Computed values

B1 magnesium monoxide, defect pair of a vacant O site and H at an interstitial site, charge +1, atom: Mg with 5 O at 2.02 to 2.08 Å, 2.2 Å from the defect; r2SCAN (remark: the H fills the vacancy); net Bader charge on Mg in the ground state: 1.66 e; change in Mg Bader charge relative to the perfect crystal: -0.01 e
ZB indium monophosphide, defect pair of Be on the In site and Mg on the In site, charge 0, atom: Mg with 3 P at 2.45 to 2.48 Å, part of the defect; r2SCAN; net Bader charge on Mg in the ground state: 1.53 e